First-principles data

Q: What does GGA-PBE give for orthorhombic Zr<sub>3</sub>HfO<sub>8</sub> in Pmmm?
A: The mean atomic volume is 11.1 Å^3/atom.